1. Pd3IrY4 [P4/mmm, #123]: r²SCAN plasma energy ħω_p 5.66 eV, √⟨v_F²⟩ 6.90 ×10⁵ m/s, λ × ρ0 11.0 ×10⁻¹⁶ Ω m², lowest free-carrier plasma energy 5.24 eV, ħω_p (max) 5.86 eV, electrical resistivity times electron mean free path (ρ·λ) for transport along the best axis 9.99 ×10⁻¹⁶ Ω m²
2. MoWB2 [I4_1md, #109]: r²SCAN tungsten electric field gradient (Vzz) -2.88 ×10²¹ V/m², EFG asymmetry parameter η at the W site 0.74, molybdenum electric field gradient (Vzz) -1.38 ×10²¹ V/m², EFG asymmetry parameter η at the Mo site 0.67, size of the Mo NMR quadrupolar coupling CQ 0.736 MHz, max. NQR freq. (Mo) 0.206 MHz
3. CuCo4S8 [F-43m]: r²SCAN imaginary part of the interband dielectric function at 3 eV 8.8, imaginary part of the interband dielectric function at 5 eV 4.7
4. Y2AlTe [Cmcm]: r2SCAN+rVV10 color coordinate L* 68, a* value 4, color parameter b* 10, CIELAB chroma 10